Rh(111) (clean surface), surface Rh atom (bonded to 9 Rh, and to 2 C of the adsorbate; 0.1 Å below the adsorbate-free surface's top heavy atom; one of 2 alike) beside intact adsorbed benzotriazole, surface concentration Γ = 1.01 nm⁻²; r²SCAN+rVV10; smallest bonded Rh–Rh distance 2.58 Å; longest Rh-Rh bond distance 2.81 Å; r(Rh_surf–C_ads) 2.18 Å